compound & space group & theory & result \\
\hline
La$_{9}$In$_{3}$C$_{2}$ & P$\bar{3}$m1, #164 & DFT-r2SCAN & volume 30 Å³/atom \\
Cs$_{2}$ScPuBr$_{6}$ & Fm$\bar{3}$m, #225 & DFT-HSE06 & calculated band gap 1.0 eV \\
ZnCoTi(PO$_{4}$)$_{3}$ & R3c, #161 & r2SCAN+U & calculated band gap 1.7 eV \\
TaRuTe$_{4}$ & Pmn2$_{1}$, #31 & DFT-HSE06 & calculated band gap 0.0 eV \\
AlSiAsSe & P3m1, #156 & r2SCAN+rVV10 & distance to the next valence band 0.88 eV \\
CaLaNi2Pt6B2 & Cmmm & DFT-r2SCAN & sizes of spin moments (with spin-orbit coupling, Ni) 0.40 μB \\
Y$_{5}$ZnGa$_{2}$ & I4/mcm, #140 & DFT-r2SCAN & electrons per atom (filled shells, Y 4d) 2.0; band centre from the Fermi level (filled shells, Y 4d) -1.41 eV; electrons per atom (filled shells, Zn 3d) 9.9; band centre from the Fermi level (filled shells, Zn 3d) -6.86 eV; electrons per atom (filled shells, Ga 4s) 1.1; band centre from the Fermi level (filled shells, Ga 4s) -6.41 eV \\
La$_{3}$Ni$_{2}$PdSn$_{3}$ & P$\bar{6}$2m, #189 & DFT-r2SCAN & formation energy -0.7 eV/atom \\
Pd9ZnAl2 & P4/mmm & DFT-r2SCAN & formation energy -0.5 eV/atom \\
potassium magnesium chloride & P4/mbm, #127 & DFT-r2SCAN & field gradient Vzz (K) 1.45 ×10²¹ V/m²; field gradient's asymmetry (K) 0.31; quadrupole coupling size (K) 2.11 MHz; highest NQR line (K) 1.07 MHz; field gradient Vzz (Mg) 0.32 ×10²¹ V/m²; field gradient's asymmetry (Mg) 0.00 \\
LaAuOTe & P4/nmm, #129 & DFT-HSE06 & calculated least direct gap 1.63 eV; calculated band gap with spin-orbit coupling 1.42 eV; calculated least direct gap with spin-orbit coupling 1.42 eV \\
La$_{2}$Rh$_{2}$Sn$_{3}$ & C2/m, #12 & DFT-r2SCAN & resistivity times mean free path along worst axis 25.4 ×10⁻¹⁶ Ω m² \\